Computed values

formula  system  theory  remark  result
Ge on Si's site near the interface of pseudomorphic Si0.5Ge0.5 on Si(001)  0.7 Å into the Si from interface 1, at a site bonded to 1 Ge + 3 Si, Fermi level at the VBM of Si0.5Ge0.5, against Ge and Si  HISS  one site in one model; not checked against measurements  formation energy of the 0 charge state 0.01 eV
H adsorbed on the Si-terminated (112) surface of tetragonal WSi2 with 6.4 preadsorbed I atoms per nm²  1.24 nm² cell  optB88-vdW//rev-vdW-DF2  the same calculation in rev-vdW-DF2 missed its lab check on clean surfaces; the surface itself rearranges  formation energy with H2(g) as the reference state -0.20 eV; adsorption energy relative to that on the clean surface (positive = destabilized) 0.38 eV
COH on θ-CuAl2(101), Al/Cu termination  -  r2SCAN+rVV10//rev-vdW-DF2  the same calculation in rev-vdW-DF2 missed its lab check  formation energy E_f with respect to gaseous CH4, H2O and H2 2.78 eV
C vacancy near the interface of a SiO2 layer on 4H-SiC(11-20)  0.7 Å into the 4H-SiC from interface 1, at a site bonded to 4 Si, Fermi level at the VBM of 4H-SiC, against graphite  r²SCAN  one site in one model; includes a wider rearrangement of the stack; not converged with the cell's size; not checked against measurements  formation energy of the +2 charge state 0.65 eV
substitutional W on the Hf site near the interface of amorphous HfO2 on monolayer WSe2  5.9 Å into the amorphous HfO2 from interface 1, at a site bonded to 7 O, Fermi level at the VBM of monolayer WSe2, against bcc W and hcp Hf  HISS  one site in one model; a hybrid's energy for a metal is a doubtful reference; not checked against measurements  formation energy of the +2 charge state 6.01 eV; formation energy of the +1 charge state 6.06 eV; formation energy of the 0 charge state 6.51 eV
Al(Me-amd) adsorbed on Al/Ru-terminated RuAl(110)  Me-amd: N,N'-dimethylacetamidinate  RPBE//rev-vdW-DF2  the same calculation in rev-vdW-DF2 missed its lab check  ΔE_form (ref. Al(s), CH4(g), NH3(g), H2(g)) 3.25 eV
an O vacancy near the interface of ZrO2/SiO2 on Si(001)  0.1 Å into the amorphous ZrO2 from interface 3, the second interface of SiO2 with ZrO2, at a site bonded to 1 Si + 2 Zr, Fermi level at the VBM of Si, against O2 molecules  HSE  one site in one model; not checked against measurements  formation energy of the +1 charge state 6.10 eV; formation energy of the 0 charge state 5.37 eV
V_N near the a-Al2O3/a-Si3N4 interface  1.2 Å into the amorphous Si3N4 from interface 2, at a site bonded to 3 Si, Fermi level at the VBM of amorphous Si3N4, against N2 molecules  r²SCAN  one site in one model; the defect moves or rebonds away from this site; not checked against measurements  formation energy of the +1 charge state 3.14 eV; formation energy of the 0 charge state 4.92 eV
CH3CCHC(CH3)O on Co/Si-terminated CoSi2(110)  -  rev-vdW-DF2  this method missed its lab check  formation energy E_f with respect to gaseous CH4, H2O and H2 3.66 eV
CH2 on ruthenium(0001) with a chd precoverage of 1.9 per nm²  1.59 nm² cell, chd: 1,3-cyclohexadiene  RPBE//rev-vdW-DF2  the same calculation in rev-vdW-DF2 missed its lab check on clean surfaces  formation energy ΔEf with respect to gaseous CH4 and H2 1.15 eV
Rh(cyclo[CH2CH2CHCHCH2CHCHCH]) on the Rh(100) surface  -  rev-vdW-DF2  this method missed its lab check  formation energy (reference species: Rh(s), CH4(g), H2(g)) 6.85 eV
adsorbed Al(C2H5)3F on the Al-terminated ZrAl3(110) slab in the D0₂₃ structure  -  r2SCAN+rVV10//rev-vdW-DF2  the same calculation in rev-vdW-DF2 missed its lab check  ΔE_form (ref. Al(s), CH4(g), HF(g), H2(g)) 1.43 eV
interstitial N2 molecule in a-InGaZnO of composition In:Ga:Zn = 5:1:6  at a site beside a void where it rests at charge 0 as an N2 molecule, with N bonded to no metal, and N bonded to Zn at 2.44 Å, Fermi level at the conduction band minimum, against N2 gas  HSE06 (relaxed in HSE06)  a learned potential made the glass; not checked against measurements; without dispersion; one site in one model; includes a lasting rearrangement of the glass  energy required to form the defect in charge state 0 1.45 eV
Ir(100) with adsorbed CHC  -  RPBE//rev-vdW-DF2  the same calculation in rev-vdW-DF2 missed its lab check  formation energy ΔEf with respect to gaseous CH4 and H2 2.34 eV
an O vacancy near the interface of SiO2 on Si(111)  2.4 Å into the amorphous SiO2 from interface 1, at a site bonded to 2 Si, Fermi level at the VBM of Si, against O2 molecules  HSE  one site in one model; not checked against measurements  formation energy of the 0 charge state 5.32 eV
interstitial F in amorphous In-Zn oxide (In:Zn = 1:5)  at a site where it rests at charge -1 as a fluoride ion, with F bonded to Zn at 2.12 Å, Zn at 2.15 Å, Zn at 2.19 Å, Fermi level at the conduction band minimum, against ½F2  HISS  a learned potential made the glass; not checked against measurements; one site in one model  energy required to form the defect in charge state -1 -3.65 eV
Ga on As's site near the interface of Al2O3 on As-terminated GaAs(001)  3.4 Å into the GaAs from interface 2, the lower As-terminated (001) face of GaAs against Al2O3, at a site bonded to 4 Ga, Fermi level at the VBM of GaAs, against α-Ga and grey As  HSE  one site in one model; not converged with the cell's size; a hybrid's energy for a metal is a doubtful reference; not checked against measurements  formation energy of the 0 charge state 2.03 eV
H_i in the interfacial region of Al2O3 on Si(001)  0.5 Å into the amorphous Al2O3 from interface 1, the upper (001) face of Si against Al2O3, bonded to 1 O at charge +1, bonded to 1 Al at charge -1, Fermi level at the VBM of Si, against H2 molecules  r²SCAN  one site in one model; its depth differs with its charge; not checked against measurements  formation energy of the +1 charge state -0.03 eV
Cl on O's site in amorphous In-Ga-Zn oxide (In:Ga:Zn = 4:2:3)  at an O site originally bonded to In at 2.10 Å, In at 2.11 Å, In at 2.18 Å, Fermi level at the conduction band minimum, against ½Cl2 and ½O2  HISS  a learned potential made the glass; not checked against measurements; one site in one model; may include the glass's own relaxation; includes a lasting rearrangement of the glass  energy required to form the defect in charge state +1 0.87 eV
atomic H adsorbed on Al-terminated NiAl(100)  -  RPBE//rev-vdW-DF2  the same calculation in rev-vdW-DF2 missed its lab check  formation energy with H2(g) as the reference state -0.42 eV
SiH3SiH2SiH2 adsorbed on Si-terminated MnP-type RhSi(011) (axes b < a < c) precovered with 12.6 Si per nm²  1.58 nm² cell  rev-vdW-DF2  this method missed its lab check on clean surfaces; the search may have missed a lower arrangement of the layer  formation energy ΔEf with respect to gaseous SiH4 and H2 -0.83 eV; adsorption energy relative to that on the clean surface (positive = destabilized) 1.02 eV
a Ge vacancy near the interface of SiO2 on Ge(001)  3.4 Å into the Ge from interface 1, at a site bonded to 4 Ge, Fermi level at the VBM of Ge, against Ge  HISS  one site in one model; not checked against measurements  formation energy of the -4 charge state 6.75 eV
CCHCHCC adsorbed on Al/Ir-terminated IrAl(110) precovered with 15.6 Al per nm²  1.02 nm² cell  r2SCAN+rVV10//rev-vdW-DF2  the same calculation in rev-vdW-DF2 missed its lab check on clean surfaces; the surface itself rearranges  formation energy ΔEf with respect to gaseous CH4 and H2 7.49 eV; adsorption energy relative to that on the clean surface (positive = destabilized) -0.21 eV
MoH2(cyclo[CCHCHCHCH])Cp adsorbed on Mo/Si-terminated tetragonal MoSi2(110)  -  RPBE//rev-vdW-DF2  the same calculation in rev-vdW-DF2 missed its lab check; an adsorbate's ring lies on the surface, and has nearly left its metal  formation energy (reference species: Mo(s), CH4(g), H2(g)) 11.75 eV
self-trapped holes (a peroxide at charge +2) in amorphous In-Ga-Zn oxide (In:Ga:Zn = 2:3:1)  on atoms within a few Å of an O site at the top of the valence band, originally bonded to Ga at 1.86 Å, Zn at 1.88 Å, In at 2.06 Å, Fermi level at the conduction band minimum, against the perfect film  HSE06 (relaxed in HSE06)  a learned potential made the glass; not checked against measurements, and a related check on crystals missed; one site in one model  energy required to form the defect in charge state +2 3.45 eV
AlH(CH3) adsorbate on the RhAl(110) slab with mixed Al–Rh termination and a pre-existing adlayer of 3.0 CH2CHCH2 units per nm²  1.01 nm² cell  r2SCAN+rVV10//rev-vdW-DF2  the same calculation in rev-vdW-DF2 missed its lab check on clean surfaces  ΔE_form with Al(s) and CH4(g) as reference states -1.31 eV
TaF on SiCl-covered, Si-terminated TaSi2(10-12) (SiCl coverage 2.6 nm⁻²)  1.53 nm² cell  optB88-vdW//rev-vdW-DF2  the same calculation in rev-vdW-DF2 missed its lab check on clean surfaces  formation energy (reference species: Ta(s), HF(g), H2(g)) -2.14 eV; adsorption energy relative to that on the clean surface (positive = destabilized) -0.49 eV
CHNH adsorbed on the Al/Cu-terminated (001) surface of η2-CuAl, indexed with b < c < a  -  rev-vdW-DF2  this method missed its lab check  formation energy E_f with respect to gaseous CH4, NH3 and H2 0.91 eV
S on O's site near the interface of amorphous HfO2 on monolayer MoS2  1.4 Å into the amorphous HfO2 from interface 2, at a site bonded to 3 Hf, Fermi level at the VBM of monolayer MoS2, against orthorhombic S8 and O2 molecules  HISS  one site in one model; includes a wider rearrangement of the stack; not checked against measurements  formation energy of the +2 charge state -1.38 eV; formation energy of the +1 charge state 1.56 eV; formation energy of the 0 charge state 2.39 eV
CH2OH on C6H6-precovered Mo(321) (1.2 C6H6/nm²)  1.67 nm² cell  RPBE//rev-vdW-DF2  the same calculation in rev-vdW-DF2 missed its lab check on clean surfaces  formation energy E_f with respect to gaseous CH4, H2O and H2 1.11 eV
adsorbed cyclo-C(O)CH2CH2CHCHCH2CH2CH on the (111) surface of platinum  -  r2SCAN+rVV10//rev-vdW-DF2  the same calculation in rev-vdW-DF2 missed its lab check  formation energy E_f with respect to gaseous H2O, CH4 and H2 7.43 eV
V_Ge near the GeO2/Ge(001) interface  3.5 Å into the Ge from interface 1, at a site bonded to 4 Ge, Fermi level at the VBM of Ge, against Ge  r²SCAN  one site in one model; not checked against measurements  formation energy of the -3 charge state 3.44 eV